Crystal	Space group	Method	Result
Pd6PtBi2	#12	DFT-r2SCAN	DOS at E_F with SOC 0.60 per eV per atom
CrMnPd14	#123	DFT-r2SCAN	net spin moment 0.2 μB per atom